First-principles data

ωB97M-V//ωB97X-D3(BJ) gives the gas-phase dissociation Sn(hmds)(OH) → Sn(OH) + hmds (hmds: bis(trimethylsilyl)amido) (remark: not checked against measurements) a BDE(0 K) of 3.52 eV. CCSD(T)//ωB97X-D3(BJ) gives the gas-phase dissociation IrCp(NH3) → Ir(NH3) + Cp (remark: not checked against measurements) a BDE(0 K) of 3.61 eV. r²SCAN-D4//ωB97X-D3(BJ) gives the gas-phase dissociation VCp(OH) → V(OH) + Cp (remark: not checked against measurements) a BDE(0 K) of 4.45 eV. B2GP-PLYP-D3(BJ)//ωB97X-D3(BJ) predicts that vapor-phase Mn(CF3)(CO)5 splitting into neutral Mn(CO)5 and CF3 fragments (remark: not checked against measurements) has a BDE(0 K) of 1.94 eV.